Calculated properties

Task: estimate the r²SCAN result for an O atom (bonded to 2 In and 2 Zn; 2.80 Å from the defect) at interstitial H (charge -1; as H on metal; nearest metals In at 1.8 Å, In at 2.0 Å, Zn at 2.9 Å, Zn at 3.1 Å and In at 3.4 Å) in amorphous In-Zn oxide (In:Zn = 2:1) (remark: not checked against measurements; a learned potential made the glass; usually not the lowest form at this charge; without the cell's charged background, about 0.2 eV higher per unit of positive charge; with the core hole its sign may differ).
Answer: initial-state O 1s core-level shift (CLS) from the mean O binding energy in the defect-free film -0.03 eV and initial-state oxygen 1s core-electron binding energy minus that of the same atom without the defect -0.03 eV

Q: What does HSE06 on r²SCAN+rVV10 geometries give for Y:HfO2 in the antipolar Pbca phase, 6.25 cation% Y, with compensating V_O on 1.56% of O sites (in-plane lattice fixed to the polar phase's (111) plane at 0% biaxial strain, most stable orientation of this phase, one Hf30Y2O63 special quasirandom structure) (remark: not checked against measurements)?
A: The highest occupied electronic level measured from that of the polar Pca2_1 film, with energies lined up at the anions is -0.12 eV and the conduction band minimum relative to that of the polar Pca21 film (aligned at the anions) is 0.45 eV.

Q: What does GGA-PBEsol give for CdS [F-43m] ([110] tensile deformation with full transverse and shear relaxation)?
A: The true stress at 1% tensile strain is 0.51 GPa, the true stress at 2.5% tensile strain is 1.25 GPa, the true stress at 5% tensile strain is 2.41 GPa, the true stress at 7.5% tensile strain is 3.47 GPa, the true stress at 10% tensile strain is 4.42 GPa and the true stress at 12.5% tensile strain is 5.20 GPa.

Q: What does r²SCAN+rVV10//rev-vdW-DF2 give for the reaction CH3OH* → CH3* + OH* on Ru(0001) precovered with 1.3 cod per nm² (1.59 nm² cell, cod: 1,5-cyclooctadiene) (remark: the same calculation in rev-vdW-DF2 missed its lab check on clean surfaces' barriers)?
A: The transition-state energy relative to the adsorbed reactant is 1.56 eV, the transition-state energy relative to the separately adsorbed products is 2.38 eV and the apparent activation barrier, referenced to the gas-phase reactant is 0.81 eV.

Q: What does r²SCAN+rVV10 give for terbium-doped tetragonal ZrO2 (space group P42/nmc) with Tb on 12.5% of its cation sites and compensating vacancies on 3.12% of its O sites (fully relaxed, single Zr28Tb4O62 SQS) (remark: not checked against measurements)?
A: The mean optical dielectric constant is 4.97.

Q: What does HISS give for oxygen interstitial near the heterointerface of an amorphous HfO2 film on amorphous Al2O3 (0.9 Å into the amorphous HfO2 from interface 1, bonded to 1 Hf + 1 O at charge +2, bonded to 2 Al + 1 Hf at charge -2) (remark: one site in one model; includes a wider rearrangement of the stack; not converged with the cell's size; the same calculation in HSE06 missed its lab check)?
A: The U_eff = E(q+1) + E(q−1) − 2E(q) at q = +1 is 0.73 eV.

Task: estimate the r²SCAN result for a Ga atom (bonded to 4 O; 3.33 Å from the defect) at interstitial H (charge -1; as a hydroxyl; nearest metals Ga at 2.5 Å, Zn at 2.5 Å, Ga at 2.5 Å, Ga at 2.7 Å and Ga at 2.8 Å) in gallium zinc oxide (amorphous, 2 Ga per 1 Zn) (remark: such values missed their lab check; a learned potential made the glass; metals trap two of the electrons).
Answer: nuclear quadrupole coupling constant C_Q of ⁷¹Ga -7.5 MHz and EFG tensor asymmetry 0.52

Task: estimate the HSE06 result for a manganese substitutional on boron in cubic BN (charge 0, spin 2, about D2d symmetry, nucleus: B with 4 N at 1.55 to 1.57 Å, 4.44 Å from the atom with the most spin, mean of 12 alike) (remark: the ground state is unsure).
Answer: nuclear quadrupole coupling constant of ¹¹B -0.09 MHz and ∫(ρ↑ − ρ↓) dV over the atom's Voronoi cell 0.000 electrons

Q: What does HSE06 (relaxed in HSE06) give for fluorine substituting for oxygen in amorphous gallium zinc oxide with Ga:Zn = 5:1 (O site originally coordinated by two Ga (1.84, 1.86 Å) and one Zn (2.03 Å), Fermi level at the CBM, referenced to ½F2 and ½O2) (remark: a learned potential made the glass; not checked against measurements; one site in one model; the ion has left its site, so it's more like an interstitial near a neutral vacancy)?
A: The formation energy in charge state -1 is -0.04 eV.

Task: estimate the r²SCAN result for I trapped at a vacancy of Si in CoSi [P213] (I next to 7 Co and 6 Si).
Answer: nearest I–Co separation 2.39 angstrom, nearest I–Si separation 2.84 angstrom and distance from I to the nearest ideal Si lattice site (vacant) 0.01 angstrom

Task: estimate the r²SCAN+rVV10 result for the band of the Ir-F stretch of F bonded to Ir (one mode per cell) at the reacting site before the step F* + H* → HF (earlier: HF dissociates at a bond to H) on bare iridium (111) substrate (cell area 1.0 nm²).
Answer: average interatomic distance in the bonds that stretch 1.956 angstrom and Cartesian harmonic force constant k coupling the two atoms along their bond 16.7 eV/Å²

Task: estimate the harmonic transition-state theory on r²SCAN+rVV10//rev-vdW-DF2 result for the reaction SiCH3* + H* → CH4* + Si* on Sc/Si-terminated ScSi(010) (axes c < a < b) (remark: the same calculation in rev-vdW-DF2 missed its lab check on barriers; only an estimate, as no saddle converged).
Answer: log10 of the forward rate coefficient in s⁻¹ per surface site at 200 °C, for unit coverages of the reactants 1.9, log10 of the forward rate coefficient in s⁻¹ per surface site at 300 °C, for unit coverages of the reactants 3.9, log10 of the forward rate coefficient in s⁻¹ per surface site at 400 °C, for unit coverages of the reactants 5.4 and log₁₀(k_−1/s⁻¹), reverse step, per site with θ = 1 for each reacting adsorbate, T = 300 °C -0.5

Task: estimate the r²SCAN molecular dynamics result for one impact of a neutral 75 eV Ar atom on Si(100)-(2×1):Cl with one Cl per dimer Si atom (θin = 0°, aimed 0.1 Å from the topmost atom, here Cl, along a line 0.10 Å from Cl 1.9 Å above the top and 0.67 Å from Si in the top level, surface at 0 K, at peak projectile force) (remark: the slab is thin for this impact; one trajectory, not a mean).
Answer: projectile position along the inward surface normal, with the highest host atom as zero -2.92 angstrom

Task: estimate the G0W0@ωB97X-D3(BJ)//ωB97X-D3(BJ) result for gaseous Nb(NtBu)Br (name: bromo(tert-butylimido)niobium) (remark: not checked against measurements).
Answer: electron binding energy of occupied level 19, numbered downward from the highest with degenerate levels taken together 39.0 eV

Q: What does r²SCAN give for an O atom (bonded to 1 In, 1 Ga and 1 Zn; 2.78 Å from the defect) at an O vacancy holding two H (charge 0; as two H on metals; the missing O was bonded to 2 In and 1 Zn; nearest metals Zn at 2.0 Å, In at 2.1 Å, Zn at 2.9 Å, In at 3.1 Å and Zn at 3.4 Å) in amorphous In-Ga-Zn oxide (In:Ga:Zn = 2:1:2) (remark: such values missed their lab check; a learned potential made the glass; includes a lasting rearrangement of the glass)?
A: The ¹⁷O quadrupole coupling C_Q (eQV_zz/h) is 4.13 MHz and the EFG tensor asymmetry is 0.82.

Q: What does HISS give for a (V_O + 2H) defect near the interface of orthorhombic Hf0.5Zr0.5O2(100) on an amorphous SiO2 layer (1.9 angstroms inside the SiO2 (amorphous) from interface 1) (remark: one site in one model; the passivant doesn't stay bonded at the defect; not checked against measurements)?
A: The reaction energy of passivation, atoms exchanged with H2 molecules (negative if exothermic), EF at gap center of orthorhombic Hf0.5Zr0.5O2 is -2.03 eV.

Q: What does HSE06 on r²SCAN geometries give for an O atom (bonded to 2 In and 1 Ga; 3.08 Å from the defect) at an O vacancy (charge 0; the missing O was bonded to 1 In and 2 Ga; nearest metals In at 1.5 Å, Ga at 1.9 Å, In at 3.2 Å, Ga at 3.2 Å and Ga at 3.4 Å) in amorphous In-Ga oxide (In:Ga = 2:1) (remark: such values missed their lab check; a learned potential made the glass; includes a lasting rearrangement of the glass)?
A: The ¹⁷O quadrupole coupling C_Q (eQV_zz/h) is 4.80 MHz.

Task: estimate the HSE06 on r²SCAN+rVV10 geometries result for anion-doped polar o-ZrO2 with 3.12% of the anion sites occupied by C and 3.12% of the O sites vacant as charge compensation (zero stress, Zr32C2O60 supercell, homogeneous switching with the polar and spacer layers exchanging roles) (remark: not checked against measurements).
Answer: energy barrier for polarization reversal 44.7 meV per formula unit

Q: What does GGA-PBEsol give for the band of the bend of OH bonded to Si (mixed with the Si-O stretch of OH bonded to Si; motion of the slab's own bonds; the lower in wavenumber of 2 such; 2 modes per cell) at the reacting site before the step O-Hf(C5H5)(OH)2* + H2O → O-Hf(OH)3* + CpH (earlier: HfCp(NMe2)3 binds at O-H and loses NMe2 as HNMe2, then H2O replaces the grafted group's NMe2 with OH, releasing HNMe2 (twice)) on (101) surface of α-cristobalite SiO2 with 4.9 Q³ silanols/nm² (cell area 1.6 nm²) (remark: not checked against measurements)?
A: The IR intensity per cell from the dynamic dipole normal to the surface is 97 km/mol.

Task: estimate the DD-PBE0 on HSE06 geometries result for a carbon substitutional on oxygen complexed with a carbon substitutional on oxygen in monoclinic ZrO2 [P21/c] (charge +1, spin 1/2, on the O site with 3 Zr at a mean 2.09 Å and the O site with 3 Zr at a mean 2.09 Å, about C1 symmetry, nucleus: O with 4 Zr at 2.16 to 2.28 Å, 2.97 Å from the atom with the most spin).
Answer: ¹⁷O A_iso -4.16 MHz, A_dip(¹⁷O) (A∥ = A_iso + 2A_dip) -3.15 MHz, e²qQ/h for ¹⁷O 0.51 MHz and ∫(ρ↑ − ρ↓) dV over the atom's Voronoi cell 0.024 electrons

Task: estimate the HISS result for Si on Hf's site in HfZrO4 [Pc] (net spin 0 μB at charge 0 and 1 μB at charge -1, in a metastable form at charge -1) (remark: it has rearranged away from the named sites; such values missed their lab check).
Answer: vertical optical ionization energy, electron to the conduction band, initial charge state -1 1.62 eV

Q: What does r²SCAN give for a silicon substitutional on hafnium complexed with a niobium substitutional on hafnium in baddeleyite-type HfO2 (total spin moment of 2 μB in the -1 charge state and 1 μB in the -2 charge state, with a metastable structure in the -2 charge state) (remark: from an extrapolated curve; such values missed their lab check)?
A: The Franck–Condon energy EFC in final charge state -2, from the ground-state geometry of initial charge state -1 is 0.62 eV and the S (q = -2, from the q = -1 geometry) is 17.

Task: estimate the r²SCAN result for a fluorine substitutional on oxygen in cubic Y2O3 (spin state with total moment 0 μB for defect charge +1 and 1 μB for defect charge 0) (remark: such values missed their lab check).
Answer: Franck–Condon energy EFC in final charge state +1, from the ground-state geometry of initial charge state 0 1.32 eV, S (q = +1, from the q = 0 geometry) 36, effective vibrational energy ħΩ of the charge +1 state along the +1/0 configuration coordinate 32 meV and effective vibrational energy ħΩ of the charge 0 state along the +1/0 configuration coordinate 32 meV

Task: estimate the r²SCAN on HSE06 geometries result for a boron substitutional on carbon complexed with an arsenic substitutional on silicon in 4H-SiC [P63mc] (4H polytype, charge +1, spin 1/2, on the quasi-cubic site of C and the quasi-cubic site of Si, about C1 symmetry, nucleus: As with 3 C at 1.93 Å and 1 B at 1.94 Å, part of the defect, 1.94 Å from the atom with the most spin) (remark: probably depends on the cell's size).
Answer: eQV_zz/h at the ⁷⁵As nucleus -105 MHz and ∫(ρ↑ − ρ↓) dV over the atom's Voronoi cell -0.002 electrons